{"compound": "Zn2Hg4SeS2Te3", "space_group": "Pm", "method": "Stillinger-Weber (force field)", "bulk modulus [GPa]": 57}